DFT results

When ThBi2 (P4/nmm) is calculated with r²SCAN+SOC (remark: doubtful), the DOS within ~0.2 eV of E_F is 0.401 states/eV per atom.

When a (001)-oriented B1 InN surface (thickness t = 7.1 Å) is calculated with PBE+SOC, the DOS within ~0.2 eV of E_F is 0.152 states/eV per atom.

When a (111)-oriented CaF2-type NiSi2 surface (thickness t = 9.4 Å) is calculated with WC, the DOS within ~0.2 eV of E_F is 0.362 states/eV per atom.

When a (111)-oriented Au surface (thickness t = 7.1 Å) is calculated with MS2 (remark: doubtful), the DOS within ~0.2 eV of E_F is 0.312 states/eV per atom.

We ran DFT (LDA) on a (100)-oriented Zr2N surface (P4_2/mnm) (thickness t = 5.4 Å) and found that its DOS within ~0.2 eV of E_F is 1.307 states/eV per atom.

When Nb3Mo4 (C2/m) is calculated with DFT (PBEsol), the DOS within ~0.2 eV of E_F is 0.555 states/eV per atom.

We ran DFT (PBE) on a (001)-oriented Li2AgSn2 surface (I4_1/amd) (thickness t = 5.0 Å) and found that its DOS within ~0.2 eV of E_F is 0.646 states/eV per atom.

When a (10-10)-oriented CoZn surface (P6_3/mmc) (thickness t = 4.5 Å) is calculated with WC, the DOS within ~0.2 eV of E_F is 0.981 states/eV per atom, the spin polarisation near the Fermi level is -54.52 % and the max. atomic spin moment m_s is 1.540 μ_B.